Simulation summary

Calculations on I at the Te position in tetragonal CuGa₂Te₄ (space group P4̄2m) (substituted fraction x = 1/16) with HSE06 hybrid DFT yield a density of states within about 0.4 eV of the Fermi energy of 0.370 states/eV per atom. Calculations on PdAgTl2Cl6 (space group Fm-3m) with MGGAC yield a density of states within about 0.4 eV of the Fermi energy of 0.268 states/eV per atom. With r2SCAN meta-GGA, we obtain for rhombohedral Zr₄Cu₃AuAlGa₃ (space group R3m) a density of states within about 0.4 eV of the Fermi energy of 0.212 states/eV per atom, an isotropic shear modulus μ (Hill approximation) of 62.30 GPa, an E_VRH of 159.8 GPa, a Zr₄Au₄AlGa₃–Zr₄Cu₄AlGa₃ mixing energy (P4̄3m endmembers as reference) of 11.01 meV/atom, a polycrystalline Poisson's ratio ν (Hill average) of 0.282 and a longitudinal wave velocity of the polycrystalline aggregate of 5.264 km/s. With DFT (PBEsol), we obtain for Li substituting for Ag (5-fold site) in La2Ag3InAl4 (space group P-4m2) (1 in 12) a density of states within about 0.4 eV of the Fermi energy of 0.485 states/eV per atom. Calculations on a neutral O interstitial defect in tetragonal CrPt₃ (space group I4/mmm) (32-atom simulation cell) with HSE06 hybrid DFT yield a density of states within about 0.4 eV of the Fermi energy of 0.630 states/eV per atom, a spin polarisation near the Fermi level of 0.64 %, a net μ_spin per cell of 0.743 μ_B and a maximum local spin moment of 3.277 μ_B. With HISS, we obtain for tetragonal Zr₂NbPt₉ (space group P4/mmm) a density of states within about 0.4 eV of the Fermi energy of 0.441 states/eV per atom. With N12-SX, we obtain for trigonal dimolybdenum carbide (space group P3̄1m) a density of states within about 0.4 eV of the Fermi energy of 0.496 states/eV per atom. Calculations on rutile-type ruthenium oxide with PBEsol+SOC yield a density of states within about 0.4 eV of the Fermi energy of 0.678 states/eV per atom. Calculations on Ag at the Zn position (next to 5 Pd, 1 Ti and 8 Zn) in tetragonal TiPd₂Zn₃ (space group P4mm) (substituted fraction x = 1/12) with DFT-LDA yield a density of states within about 0.4 eV of the Fermi energy of 0.573 states/eV per atom, a spin polarisation near the Fermi level of 2.67 %, a net μ_spin per cell of 1.808 μ_B and a maximum local spin moment of 0.406 μ_B. With v2-sregTM, we obtain for In at the Ge position in tetragonal CaCo₂SiGe (space group I4mm) (x_In = 20%) a density of states within about 0.4 eV of the Fermi energy of 0.490 states/eV per atom. With r2SCAN meta-GGA, we obtain for tetragonal BaIrSnGe (space group P4/nmm) a density of states within about 0.4 eV of the Fermi energy of 0.382 states/eV per atom. Calculations on Zn at the Fe position in hexagonal FePt₅ (space group P6̄2m) (substituted fraction x = 1/6) with r2SCAN meta-GGA yield a density of states within about 0.4 eV of the Fermi energy of 0.917 states/eV per atom, a spin polarisation near the Fermi level of -16.38 %, a net μ_spin per cell of 27.68 μ_B and a maximum local spin moment of 3.570 μ_B. With HSE06 hybrid DFT, we obtain for Co at the Ti position in B11 TiAu (substituted fraction x = 1/16) (remark: doubtful: the cells may be in different spin or electronic states, so their differences needn't come from the stated change) a density of states within about 0.4 eV of the Fermi energy of 0.417 states/eV per atom. Calculations on vanadium at the Ru position in orthorhombic ruthenium diboride (substituted fraction x = 1/8) with HSE06 hybrid DFT yield a density of states within about 0.4 eV of the Fermi energy of 0.132 states/eV per atom. Calculations on hexagonal Ti₆TaAlC₄ (space group P6̄m2) with DFT-LDA yield a density of states within about 0.4 eV of the Fermi energy of 0.479 states/eV per atom. With AM05, we obtain for orthorhombic Y₇Ni₂Te₂ (space group Imm2) a density of states within about 0.4 eV of the Fermi energy of 0.926 states/eV per atom.